Relaxed structures from a DFT study of interstitial Li near the interface of amorphous Al2O3 on amorphous InGaZn4O7

They can include metastable forms and reference structures, such as a clean host or a free molecule. Learned potentials proposed many of the starting structures, and made any amorphous part.

A periodic cell (Al52Ga11In11LiO155Zn44, charge +1), relaxed in r2SCAN:
274
Lattice="11 0 0 0 11 0 0 0 25.5228" pbc="T T T"
O 2.152 0.292 0.023
Al 3.592 1.328 0.051
Zn 3.521 4.346 0.055
Zn 0.532 1.306 0.221
O 5.472 3.843 0.174
O 8.542 7.744 0.193
Al 10.662 4.552 0.357
Zn 2.249 6.927 0.354
Zn 10.502 7.881 0.447
Zn 5.068 8.633 0.402
Ga 6.621 0.493 0.503
O 6.978 9.722 0.591
In 7.55 5.817 0.677
O 3.18 8.811 0.788
Zn 8.592 2.322 1.403
O 2.973 5.576 1.45
O 6.002 7.198 1.452
O 3.92 1.889 1.697
O 10.399 1.576 1.848
O 6.848 1.385 2.1
O 7.739 3.998 2.076
O 0.844 7.604 2.097
In 7.735 8.46 2.142
O 10.829 4.471 2.151
In 5.672 3.204 2.271
Zn 4.437 6.521 2.381
Zn 1.327 5.707 2.58
O 8.699 6.622 2.594
Zn 2.332 8.898 2.617
Zn 10.696 10.917 2.798
Ga 3.029 0.972 3.044
O 9.527 9.387 2.983
O 1.656 10.692 3.045
Zn 0.322 2.791 3.186
O 4.877 4.896 3.336
Zn 10.476 7.705 3.538
In 8.944 4.833 3.644
O 3.78 7.922 3.615
O 6.947 9.61 3.671
Zn 6.327 0.628 3.816
O 2.156 2.458 3.814
O 4.405 10.993 3.775
O 5.444 2.511 4.398
Zn 5.211 9.032 4.399
O 1.935 5.496 4.452
Ga 8.653 10.058 4.621
O 10.213 3.414 4.736
In 3.422 3.886 4.664
O 10.293 0.211 4.807
Zn 5.754 5.806 4.828
O 0.943 8.425 4.846
O 9.949 6.364 5.07
Zn 2.611 7.318 5.082
Zn 1.064 10.387 5.158
O 7.669 0.496 5.341
O 7.571 5.047 5.279
Zn 4.341 0.681 5.619
O 6.396 7.434 5.56
In 0.373 4.892 5.779
Zn 9.461 1.623 5.923
Ga 8.169 6.915 5.92
O 8.939 8.717 5.855
O 2.481 0.358 6.102
O 4.656 4.707 6.089
In 6.472 3.299 6.159
O 4.997 9.824 6.18
In 10.799 8.049 6.61
O 1.838 3.648 6.677
O 3.297 7.743 6.833
Zn 6.616 10.859 6.863
O 5.427 1.537 7.022
Zn 1.526 1.713 6.976
O 8.247 2.547 7.134
Zn 5.389 8.192 7.184
Zn 2.963 9.689 7.239
O 0.599 6.255 7.46
O 0.89 9.567 7.469
O 10.747 1.539 7.623
O 8.78 6.955 7.757
Zn 4.707 5.179 7.964
O 6.288 4.104 8.199
Zn 2.358 6.898 8.261
O 6.746 9.685 8.375
Zn 4.254 1.317 8.538
Zn 9.763 2.974 8.527
Ga 1.994 3.906 8.528
O 5.651 6.813 8.491
Zn 0.126 10.88 8.648
Zn 7.051 2.41 8.748
Zn 7.353 5.692 8.795
O 3.893 10.417 8.817
O 2.565 2.183 8.918
Zn 10.309 5.862 9.004
O 3.144 5.195 9.127
In 8.343 8.611 9.098
O 0.427 4.094 9.441
O 8.851 4.582 9.353
O 9.575 10.188 9.644
O 5.729 1.489 9.883
O 2.4 7.791 9.921
Zn 5.744 10.352 10.01
O 8.637 2.142 10.054
Zn 5.58 7.349 10.325
O 1.125 0.001 10.363
O 7.579 7.178 10.398
O 10.565 7.232 10.393
In 2.908 9.734 10.518
Ga 8.666 0.445 10.707
In 2.136 1.791 10.986
Ga 8.432 3.776 11.082
O 4.814 8.935 11.146
Zn 3.481 5.173 11.176
Ga 1.191 7.383 11.208
O 7.247 10.463 11.249
Ga 5.436 2.554 11.339
O 6.613 3.993 11.333
Zn 0.368 4.491 11.389
O 3.736 3.267 11.546
Zn 10.887 10.036 11.645
O 3.56 0.422 11.675
Zn 9.002 7.035 11.711
O 9.57 5.037 11.887
O 4.952 6.212 11.863
O 1.7 5.804 12.095
O 0.684 2.728 12.155
O 1.555 8.976 12.228
O 9.675 0.442 12.274
O 9.484 8.772 12.577
Zn 6.466 5.396 12.751
Zn 4.736 7.93 12.809
O 8.438 2.722 12.851
Zn 7.983 9.985 12.941
O 5.684 1.651 13.064
Ga 10.153 2.08 13.151
Al 4.172 0.587 13.292
O 7.932 6.412 13.621
Zn 9.548 5.335 13.847
O 2.988 7.451 13.863
Al 2.385 9.096 13.88
Zn 4.304 3.297 13.974
Al 1.928 6.015 14.016
Ga 7.103 2.487 14.074
Zn 1.586 2.682 14.149
O 4.017 9.981 14.093
O 3.212 1.676 14.183
O 2.721 4.412 14.227
Zn 10.375 8.484 14.211
O 6.177 4.122 14.309
O 0.167 6.654 14.298
O 0.196 1.287 14.393
O 10.438 3.764 14.396
O 5.825 8.034 14.407
O 7.056 10.35 14.584
O 0.973 9.605 14.758
Al 7.392 7.379 15.055
Li 4.216 7.261 15.27
Al 5.499 9.621 15.303
Al 0.268 0.037 15.542
O 7.689 1.761 15.681
O 8.993 7.961 15.706
Al 7.948 0.04 15.937
O 9.62 10.435 15.936
O 1.84 5.915 15.967
O 4.575 3.19 16.109
Al 10.71 3.741 16.112
Al 5.915 4.688 16.075
O 4.384 5.639 16.064
Al 0.264 6.615 16.137
O 1.459 3.221 16.241
Al 2.959 4.389 16.159
O 6.913 6.278 16.328
O 5.226 0.046 16.523
O 10.065 5.408 16.612
O 3.439 8.183 16.687
O 6.402 8.83 16.727
O 0.846 0.5 17.05
O 7.389 4.034 16.957
O 0.347 8.171 17.017
Al 9.743 8.972 16.975
Al 4.784 1.718 17.067
O 9.806 2.787 17.208
Al 1.568 1.96 17.524
Al 7.93 2.399 17.494
Al 8.465 5.322 17.535
Al 3.545 6.436 17.541
O 7.663 0 17.71
Al 2.057 8.589 17.712
O 3.239 1.482 17.909
O 3.066 4.666 17.947
Al 6.413 7.423 17.9
Al 6.035 10.182 17.994
O 6.111 2.256 18.166
O 5.048 6.467 18.525
O 7.782 6.562 18.627
O 2.328 7.125 18.637
O 9.431 9.376 18.662
O 2.199 9.961 18.786
O 1.049 2.903 18.911
O 8.746 1.848 19.085
Al 10.156 3.022 19.096
O 9.139 4.518 19.075
O 5.953 8.774 19.114
Al 3.287 0.282 19.223
O 5.047 0.081 19.309
Al 8.91 0.095 19.255
Al 2.485 4.143 19.515
Al 5.717 3.024 19.696
O 3.916 3.044 20.099
O 6.451 4.604 20.07
O 1.097 5.246 20.079
Al 9.96 8.444 20.073
O 10.632 0.202 20.241
Al 8.19 5.552 20.178
Al 5.189 5.837 20.166
O 0.679 8.365 20.186
Al 1.942 6.934 20.347
Al 1.143 10.085 20.392
O 9.356 6.912 20.499
O 7.711 10.754 20.549
Al 5 8.573 20.602
O 3.543 5.512 20.657
O 2.404 0.358 20.759
Al 6.06 0.285 20.856
O 10.491 2.98 20.936
O 3.268 8.286 20.983
O 5.886 2.01 21.133
O 5.832 7.102 21.232
Al 0.521 4.317 21.431
O 9.456 9.135 21.639
Al 10.711 1.377 21.664
O 5.262 9.932 21.669
Al 4.251 2.586 21.844
O 2.142 3.727 22.047
O 8.325 5.505 22.048
O 1.794 6.6 22.154
Al 8.994 7.256 22.21
Al 8.361 10.44 22.229
O 0.901 10.042 22.352
O 9.194 1.084 22.506
Al 3.243 5.292 22.522
Al 2.313 0.275 22.561
O 3.93 1.099 22.747
O 4.691 4.043 22.814
Al 2.935 8.029 22.761
O 1.035 1.575 22.927
O 6.802 0.28 23.004
O 10.745 4.772 22.975
O 7.601 7.892 23.041
Al 5.94 7.182 23.124
O 4.172 6.789 23.181
O 10.402 7.464 23.296
O 7.517 3.339 23.412
Al 8.919 4.54 23.362
Al 10.586 9.281 23.386
Al 5.033 10.531 23.393
Al 7.872 1.62 23.548
O 3.215 9.816 23.493
Al 0.78 6.322 23.671
Al 1.608 3.22 23.771
O 8.935 9.918 23.897
Al 6.005 4.178 24.016
O 2.242 5.053 24.102
O 5.72 8.839 24.112
O 6.499 5.842 24.243
O 1.9 7.838 24.237
Al 7.674 8.868 24.571
O 2.996 2.698 24.738
Al 2.091 9.547 25.023
O 5.018 0.392 25.089
O 0.369 3.128 25.117
O 9.046 4.701 25.146
O 0.269 9.523 25.096
O 8.012 1.446 25.276
O 0.32 6.12 25.444

A periodic cell (Al52Ga11In11LiO155Zn44, charge +1), relaxed in r2SCAN:
274
Lattice="11 0 0 0 11 0 0 0 25.5228" pbc="T T T"
O 2.19 0.323 0.012
Al 3.633 1.354 0.058
Zn 3.58 4.393 0.052
Zn 0.565 1.327 0.218
O 5.531 3.892 0.175
O 8.572 7.754 0.181
Al 10.696 4.575 0.359
Zn 2.261 6.968 0.385
Zn 10.528 7.9 0.438
Zn 5.1 8.639 0.391
Ga 6.655 0.503 0.52
O 7.015 9.732 0.593
In 7.572 5.815 0.667
O 3.218 8.841 0.8
Zn 8.627 2.311 1.425
O 3.003 5.597 1.448
O 6.024 7.196 1.437
O 3.966 1.877 1.714
O 10.429 1.557 1.843
O 6.884 1.369 2.129
O 7.766 3.987 2.071
O 0.881 7.602 2.088
In 7.754 8.45 2.132
O 10.859 4.471 2.15
In 5.708 3.195 2.281
Zn 4.475 6.515 2.387
Zn 1.362 5.698 2.583
O 8.716 6.604 2.576
Zn 2.369 8.894 2.637
Zn 10.715 10.895 2.804
O 9.544 9.359 2.978
O 1.677 10.68 3.049
Ga 3.058 0.952 3.055
Zn 0.34 2.778 3.175
O 4.885 4.877 3.336
Zn 10.49 7.67 3.516
In 8.95 4.819 3.646
O 3.805 7.901 3.628
O 6.959 9.566 3.679
Zn 6.33 0.603 3.842
O 2.167 2.43 3.811
O 4.416 10.972 3.812
O 5.473 2.496 4.401
O 1.951 5.462 4.451
Zn 5.253 8.965 4.454
Ga 8.661 10.004 4.627
O 10.206 3.371 4.716
In 3.433 3.847 4.664
O 10.293 0.163 4.804
Zn 5.74 5.77 4.845
O 0.951 8.385 4.829
O 9.958 6.32 5.058
Zn 2.622 7.287 5.078
Zn 1.062 10.342 5.173
O 7.566 5.021 5.277
O 7.671 0.428 5.366
O 6.362 7.392 5.602
Zn 4.331 0.58 5.674
In 0.381 4.833 5.758
Zn 9.439 1.579 5.906
Ga 8.141 6.861 5.93
O 8.931 8.649 5.858
O 2.471 0.282 6.149
O 4.647 4.668 6.1
In 6.459 3.253 6.17
O 5.012 9.762 6.225
In 10.797 7.976 6.58
O 1.841 3.596 6.667
O 3.283 7.702 6.837
Zn 6.636 10.776 6.9
Zn 1.525 1.664 6.995
O 5.431 1.461 7.055
O 8.213 2.485 7.13
Zn 5.37 8.135 7.26
Zn 2.908 9.62 7.327
O 0.577 6.184 7.436
O 0.841 9.505 7.456
O 10.718 1.492 7.584
O 8.695 6.847 7.763
Zn 4.666 5.108 7.982
O 6.238 4.028 8.212
Zn 2.354 6.801 8.23
O 6.742 9.579 8.412
Zn 9.705 2.876 8.52
Ga 1.98 3.842 8.526
Zn 4.237 1.209 8.559
O 5.57 6.74 8.579
Zn 0.057 10.838 8.594
Zn 6.985 2.327 8.753
Zn 7.288 5.61 8.829
O 2.563 2.122 8.887
Zn 10.228 5.735 8.918
O 3.852 10.322 8.908
O 3.117 5.123 9.162
In 8.328 8.471 9.157
O 8.788 4.468 9.336
O 0.388 4.016 9.398
O 9.505 10.126 9.645
O 5.684 1.403 9.936
O 2.364 7.698 9.878
Zn 5.678 10.237 10.023
O 8.55 2.037 10.058
O 10.403 7.159 10.238
O 1.138 10.978 10.242
Zn 5.506 7.23 10.438
O 7.499 7.056 10.463
In 2.806 9.619 10.625
Ga 8.53 0.349 10.755
In 2.145 1.697 10.959
Ga 1.045 7.263 11.044
Ga 8.418 3.679 11.071
Zn 3.453 5.125 11.242
O 4.737 8.843 11.173
Zn 0.373 4.383 11.343
O 7.152 10.342 11.316
Ga 5.392 2.487 11.379
O 6.598 3.912 11.354
Zn 10.76 9.964 11.351
O 3.691 3.196 11.509
Zn 8.978 6.954 11.741
O 3.468 0.296 11.808
O 9.583 4.942 11.828
O 1.186 8.816 12.027
O 0.705 2.646 12.137
O 1.644 5.762 12.051
O 4.894 6.158 12.135
O 9.719 0.383 12.155
O 9.383 8.668 12.62
Zn 6.547 5.312 12.736
O 8.479 2.684 12.908
Zn 4.761 8.084 12.922
Zn 7.768 9.64 13.008
O 5.606 1.649 13.145
Ga 10.172 1.921 13.064
Al 4.086 0.519 13.41
O 8.016 6.244 13.623
Zn 10.99 8.652 13.66
Zn 9.635 5.233 13.778
O 3.031 7.443 13.903
Al 1.829 6.053 13.973
Ga 7.114 2.446 14.113
Zn 1.535 2.701 14.127
Zn 4.315 3.18 14.103
O 6.34 8.326 14.123
O 2.836 4.518 14.186
Li 4.282 5.977 14.161
O 0.127 6.742 14.168
O 3.139 1.639 14.289
O 6.176 4.109 14.343
O 4.227 9.943 14.311
O 0.155 1.248 14.402
O 10.679 3.818 14.389
O 7.21 10.655 14.595
O 1.255 9.624 14.815
Al 2.847 8.868 14.943
Al 7.589 7.32 14.987
Al 5.802 9.769 15.27
Al 0.372 10.999 15.539
O 7.801 1.905 15.759
O 9.096 7.8 15.85
O 1.68 5.941 15.884
O 9.716 10.412 15.94
Al 8.14 0.195 15.967
O 4.343 5.719 15.994
Al 0.071 6.763 16
Al 10.81 3.825 16.125
Al 2.913 4.478 16.13
Al 5.923 4.756 16.102
O 1.537 3.236 16.231
O 4.61 3.259 16.168
O 6.793 6.384 16.224
O 5.329 0.151 16.551
O 10.083 5.429 16.597
O 3.188 8.361 16.587
O 6.429 8.911 16.704
O 0.917 0.527 17.042
O 7.413 4.16 17.004
Al 9.74 8.979 16.985
Al 4.855 1.784 17.118
O 0.343 8.205 17.06
O 9.877 2.89 17.23
Al 1.639 1.983 17.515
Al 7.984 2.526 17.529
Al 3.568 6.513 17.46
Al 8.581 5.349 17.583
O 7.753 0.041 17.718
Al 6.455 7.462 17.807
Al 1.923 8.643 17.843
O 3.302 1.528 17.937
O 3.055 4.771 17.903
Al 6.104 10.255 17.992
O 6.184 2.336 18.206
O 5.076 6.519 18.439
O 7.814 6.604 18.571
O 2.451 7.203 18.646
O 9.477 9.433 18.677
O 2.238 10.037 18.831
O 1.118 2.95 18.895
O 8.814 1.909 19.089
Al 10.229 3.074 19.103
O 9.198 4.573 19.123
O 5.971 8.813 19.071
O 5.111 0.14 19.331
Al 8.96 0.149 19.253
Al 3.348 0.34 19.256
Al 2.521 4.194 19.468
Al 5.761 3.098 19.726
O 3.957 3.124 20.082
O 6.484 4.689 20.067
O 1.155 5.291 20.076
Al 5.22 5.925 20.107
O 0.741 8.411 20.133
Al 10.012 8.506 20.074
Al 8.207 5.62 20.18
O 10.688 0.252 20.261
Al 2.04 6.961 20.352
Al 1.198 10.143 20.425
O 9.352 6.994 20.483
O 3.587 5.59 20.639
Al 5.048 8.647 20.584
O 7.765 10.81 20.558
O 2.46 0.425 20.791
Al 6.117 0.354 20.887
O 10.57 3.02 20.937
O 3.317 8.344 20.991
O 5.905 2.078 21.154
O 5.875 7.165 21.198
Al 0.597 4.354 21.434
Al 10.76 1.424 21.678
O 9.535 9.191 21.654
O 5.306 9.988 21.671
Al 4.243 2.647 21.845
O 8.389 5.548 22.045
O 2.221 3.749 22.052
O 1.844 6.64 22.153
Al 9.043 7.298 22.209
Al 8.416 10.485 22.235
O 0.964 10.067 22.36
O 9.245 1.13 22.525
Al 3.303 5.34 22.522
Al 2.364 0.32 22.588
O 3.971 1.153 22.77
O 4.731 4.093 22.812
Al 2.984 8.076 22.767
O 1.08 1.613 22.946
O 6.847 0.328 22.993
O 10.808 4.8 22.973
O 7.645 7.944 23.017
Al 5.987 7.224 23.1
O 4.224 6.835 23.168
O 10.451 7.494 23.291
O 7.566 3.378 23.404
Al 8.973 4.574 23.355
Al 10.63 9.314 23.386
Al 5.078 10.571 23.399
O 3.266 9.853 23.504
Al 7.913 1.66 23.56
Al 0.834 6.354 23.674
Al 1.659 3.26 23.788
O 8.976 9.953 23.905
Al 6.052 4.217 24.005
O 2.292 5.089 24.097
O 5.766 8.873 24.107
O 6.547 5.881 24.217
O 1.952 7.866 24.243
Al 7.713 8.893 24.569
O 3.043 2.738 24.763
Al 2.134 9.574 25.032
O 5.061 0.419 25.093
O 0.412 3.155 25.123
O 9.087 4.728 25.138
O 0.309 9.545 25.098
O 8.03 1.474 25.286
O 0.356 6.141 25.439

A periodic cell (Al52Ga11In11LiO155Zn44, charge +1), relaxed in HSE06:
274
Lattice="11 0 0 0 11 0 0 0 25.5228" pbc="T T T"
Al 3.618 1.338 0.012
Zn 3.534 4.352 0.03
Zn 0.561 1.333 0.174
O 5.478 3.829 0.16
O 8.577 7.763 0.189
Al 10.701 4.564 0.319
Zn 2.245 6.973 0.368
Zn 10.531 7.889 0.422
Zn 5.1 8.644 0.394
Ga 6.645 0.5 0.497
O 7.016 9.733 0.57
In 7.6 5.837 0.682
O 3.204 8.836 0.767
Zn 8.612 2.316 1.395
O 2.996 5.595 1.408
O 6.024 7.209 1.435
O 3.93 1.873 1.669
O 10.43 1.569 1.808
O 6.863 1.378 2.093
O 7.76 3.997 2.053
O 10.873 4.466 2.103
O 0.873 7.598 2.086
In 7.751 8.462 2.119
In 5.705 3.203 2.249
Zn 4.456 6.526 2.361
Zn 1.359 5.692 2.553
O 8.674 6.599 2.563
Zn 2.361 8.91 2.594
Zn 10.689 10.91 2.762
Ga 3.05 0.977 3.03
O 9.536 9.367 2.952
O 1.667 10.699 3.021
Zn 0.328 2.796 3.155
O 4.865 4.884 3.294
Zn 10.488 7.698 3.519
In 8.929 4.828 3.635
O 3.792 7.926 3.6
O 6.961 9.612 3.628
O 4.394 0.026 3.824
Zn 6.307 0.664 3.845
O 2.173 2.454 3.797
O 5.528 2.555 4.348
O 1.948 5.479 4.431
Zn 5.276 8.976 4.405
In 3.435 3.875 4.618
Ga 8.64 10.034 4.593
O 10.203 3.417 4.684
O 10.268 0.19 4.764
Zn 5.756 5.733 4.809
O 0.922 8.414 4.845
O 9.947 6.338 5.023
Zn 2.598 7.325 5.049
Zn 1.039 10.371 5.088
O 7.67 0.456 5.347
O 7.573 5.027 5.272
O 6.349 7.388 5.518
Zn 4.245 0.497 5.708
In 0.375 4.864 5.726
O 8.914 8.665 5.801
Zn 9.408 1.575 5.924
Ga 8.123 6.883 5.884
O 4.631 4.665 6.067
O 2.382 0.247 6.176
In 6.433 3.247 6.168
O 5.081 9.764 6.179
In 10.751 7.987 6.57
O 1.781 3.618 6.671
O 3.222 7.75 6.822
Zn 6.614 10.845 6.892
O 5.349 1.495 6.997
Zn 1.502 1.694 7.003
O 8.178 2.492 7.146
Zn 5.271 8.121 7.152
O 0.543 6.198 7.407
Zn 2.754 9.621 7.408
O 10.688 1.508 7.59
O 0.75 9.447 7.562
O 8.699 6.917 7.715
Zn 4.665 5.148 7.951
O 6.242 4.085 8.181
Zn 2.297 6.837 8.229
Zn 9.702 2.908 8.544
Ga 1.945 3.875 8.52
O 5.587 6.8 8.491
O 6.777 9.773 8.473
Zn 4.224 1.242 8.558
Zn 0.03 10.868 8.62
Zn 6.998 2.416 8.786
Zn 7.3 5.668 8.794
O 2.534 2.159 8.881
Zn 10.241 5.77 8.941
O 3.803 10.362 8.884
O 3.099 5.16 9.098
In 8.292 8.548 9.061
O 0.385 4.058 9.441
O 8.779 4.517 9.35
O 9.484 10.15 9.67
O 5.678 1.484 9.914
O 2.386 7.742 9.877
O 8.578 2.103 10.095
Zn 5.678 10.318 10.08
O 1.114 0.021 10.271
O 10.465 7.16 10.266
Zn 5.509 7.324 10.344
O 7.516 7.149 10.375
In 2.81 9.673 10.626
Ga 8.523 0.401 10.726
In 2.124 1.75 10.951
Ga 8.405 3.755 11.106
Ga 1.096 7.293 11.068
Zn 3.444 5.162 11.195
O 4.733 8.903 11.169
Zn 10.75 9.958 11.344
Ga 5.382 2.547 11.371
O 6.595 3.953 11.396
Zn 0.349 4.45 11.41
O 7.131 10.493 11.385
O 3.675 3.242 11.474
O 3.495 0.385 11.734
Zn 8.955 7.005 11.679
O 9.548 5.02 11.871
O 4.913 6.205 11.908
O 1.214 8.853 12.031
O 0.643 2.658 12.114
O 1.678 5.802 12.087
O 9.652 0.349 12.212
O 9.407 8.676 12.596
Zn 6.433 5.391 12.786
O 8.482 2.723 12.926
Zn 4.664 7.954 12.857
Ga 10.143 1.922 13.041
Zn 7.988 9.887 12.998
O 5.616 1.718 13.135
Al 4.09 0.639 13.344
O 7.926 6.343 13.663
Zn 10.987 8.639 13.667
Zn 9.601 5.389 13.827
Al 1.95 6.101 14.038
O 3.011 7.572 13.966
Ga 7.107 2.51 14.116
Zn 1.487 2.807 14.117
Zn 4.293 3.291 14.081
O 3.098 1.748 14.174
O 4.172 10.114 14.249
O 2.777 4.508 14.259
O 0.211 6.793 14.267
O 5.94 8.153 14.348
O 10.695 3.989 14.407
O 6.169 4.138 14.369
O 0.043 1.42 14.494
O 7.175 10.458 14.641
O 1.144 9.806 14.71
Al 2.746 9.131 14.808
Al 7.428 7.362 15.051
Al 5.652 9.754 15.294
Li 4.446 7.302 15.415
Al 0.287 0.11 15.553
O 7.74 1.84 15.75
O 8.885 7.906 15.91
Al 8.043 0.124 15.996
O 1.766 5.94 15.992
O 9.677 10.46 15.966
Al 10.799 3.859 16.123
Al 5.901 4.735 16.118
Al 0.208 6.728 16.075
O 4.598 3.252 16.174
Al 2.895 4.442 16.169
O 4.301 5.69 16.213
O 1.501 3.248 16.29
O 6.703 6.372 16.301
O 3.19 8.685 16.422
O 5.335 0.166 16.556
O 10.102 5.488 16.648
O 6.202 8.852 16.764
O 7.429 4.155 16.975
O 0.358 8.24 17.006
Al 9.729 8.99 16.965
O 0.91 0.548 17.051
Al 4.851 1.78 17.127
O 9.851 2.937 17.219
Al 7.993 2.528 17.489
Al 1.632 1.991 17.554
Al 8.592 5.33 17.608
Al 2.003 8.683 17.712
O 7.71 10.919 17.738
Al 3.6 6.187 17.791
Al 6.439 7.43 17.886
O 3.3 1.514 17.953
O 3.034 4.556 18.039
Al 6.052 10.2 18.006
O 6.193 2.331 18.2
O 5.109 6.461 18.616
O 7.808 6.556 18.614
O 2.473 7.23 18.583
O 9.511 9.399 18.68
O 2.22 10.005 18.827
O 8.82 1.841 19.016
O 1.087 2.873 18.978
Al 10.206 3.03 19.103
O 9.181 4.529 19.14
O 6.015 8.779 19.142
Al 8.946 0.089 19.233
O 5.096 0.102 19.331
Al 3.334 0.305 19.251
Al 5.79 3.036 19.742
Al 2.499 4.071 19.654
O 1.134 5.303 20.048
O 6.508 4.613 20.132
Al 10.014 8.463 20.075
O 3.996 3.031 20.162
Al 8.213 5.585 20.2
O 0.74 8.382 20.16
O 10.678 0.234 20.264
Al 5.258 5.837 20.257
Al 2.002 6.974 20.324
Al 1.179 10.123 20.41
O 9.381 6.944 20.5
Al 5.065 8.576 20.613
O 7.777 10.777 20.559
O 3.587 5.516 20.651
O 2.459 0.376 20.784
Al 6.124 0.278 20.869
O 10.499 3.025 20.947
O 3.335 8.275 20.974
O 5.98 2.006 21.161
O 5.895 7.117 21.272
Al 0.498 4.402 21.404
O 9.515 9.152 21.644
Al 10.748 1.42 21.658
O 5.312 9.937 21.673
Al 4.37 2.56 21.878
O 2.124 3.781 21.964
O 8.352 5.543 22.055
O 1.835 6.622 22.13
Al 9.032 7.286 22.215
Al 8.43 10.47 22.231
O 0.953 10.051 22.356
O 9.242 1.115 22.519
Al 3.26 5.302 22.506
Al 2.359 0.287 22.571
O 3.989 1.094 22.765
O 4.722 4.046 22.817
Al 2.986 8.03 22.75
O 1.086 1.6 22.896
O 6.854 0.281 23.002
O 10.754 4.824 22.959
Al 5.984 7.194 23.149
O 7.646 7.908 23.057
O 4.213 6.781 23.173
O 10.446 7.484 23.286
O 7.547 3.361 23.411
Al 8.937 4.573 23.363
Al 10.635 9.291 23.378
Al 5.078 10.524 23.394
Al 7.903 1.639 23.542
O 3.264 9.812 23.474
Al 1.634 3.24 23.718
Al 0.821 6.34 23.652
O 8.99 9.936 23.893
Al 6.036 4.192 24.029
O 2.26 5.046 24.055
O 5.752 8.842 24.107
O 1.946 7.842 24.215
O 6.536 5.848 24.26
Al 7.723 8.892 24.568
O 3.01 2.708 24.703
Al 2.128 9.556 24.99
O 5.048 0.389 25.082
O 0.389 3.146 25.057
O 9.078 4.726 25.137
O 0.314 9.519 25.083
O 8.021 1.461 25.264
O 0.358 6.133 25.419
O 2.176 0.308 25.472
